DFT results

| crystal | space group | method | cross-section at the first peak of the S K edge with a whole hole [Mb] | first peak of the S K edge with a whole hole [eV] | first inflection of the S K edge with a whole hole [eV] | tallest peak of the S K edge with a whole hole [eV] |
|---|---|---|---|---|---|---|
| SOF2 | No. 14 | r2SCAN, with a whole hole | 0.735 | 2477.1 | 2476.5 | 2477.1 |